DFT results

Task: estimate the PBEsol result for a (110)-oriented surface of ordered Sn0.5Si0.5O2 (space group C2221) (10.2 Å thick).
Answer: EA 5.89 eV

Q: What does LAK give for a sheet of HfSeTe (remark: doubtful)?
A: The EA is 4.56 eV.

Q: What does LDA give for a nanosheet of ordered InTe0.5Se0.5 (space group P3m1) (1L) (remark: doubtful)?
A: The EA is 4.83 eV.

Task: estimate the rev-vdW-DF2 result for a (11-20)-oriented surface of ordered Cd0.5Zn0.5O (space group P3m1) (10.1 Å thick).
Answer: EA 5.26 eV

Task: estimate the HSEsol result for the (11-20) surface of In2AlSb2As (space group P3m1) (6.6 Å film).
Answer: EA 4.57 eV

Q: What does PBEsol give for a (010)-oriented surface of yttrium scandium nitride YScN2 (space group C2/m) (8.3 Å thick)?
A: The EA is 2.69 eV.

Q: What does LDA give for a sheet of ZrSSe (space group P3m1) (3 layers) (remark: doubtful)?
A: The EA is 5.46 eV.

Task: estimate the HSE03 result for a (11-20) thin film of cadmium sulfide CdS (~8 Å thick, outermost S replaced by Se).
Answer: EA 3.85 eV

Task: estimate the r²SCAN result for the (001) surface of rock-salt ScN (space group Fm-3m) (13.4 Å film).
Answer: EA 3.33 eV

Q: What does LDA give for a (11-20)-oriented surface of B3AlN4 (space group P3m1) (4.0 Å thick)?
A: The EA is 3.95 eV.

In experiments on PbS (Fm-3m), the electron affinity is 4.6 eV (300 K).
Task: estimate the LDA result for a (001)-oriented surface of galena (PbS) (11.7 Å thick).
Answer: EA 3.55 eV

Task: estimate the LDA result for a nanosheet of WSSe (space group Cm) (1L).
Answer: EA 3.95 eV